{"compound": "structural model 4 of the Si(001)/SiO₂ interface", "system": "Si dangling bond (backed by three Si, a model of the Pb1 centre) near the interface, 0.8 Å into the Si from interface 2", "method": "HISS", "remark": "one site in one model; shallow levels aren't counted", "stable charge with the Fermi level at the VBM of Si [e]": 1, "stable charge with the Fermi level at the CBM of Si [e]": -1}